Computed values

According to r2SCAN, Si-site Sb at the coincidence heterointerface of CoSi2(111) (Si termination) with TaN(0001) (WC prototype, Ta termination) (most stable site, one solute atom per 0.86 nm², matched at 7:12 surface cells, rotated by 10.9°, TaN strained by -2.2% and -2.2%) (remark: an idealized interface, with no sites tried inside the TaN) has a shortest Sb-Co distance from the solute of 2.42 Å, a shortest Sb-Si distance from the solute of 2.79 Å, a Bader charge of the antimony solute of 0.28 e and a volume of the Voronoi polyhedron around the Sb solute of 15.8 Å³.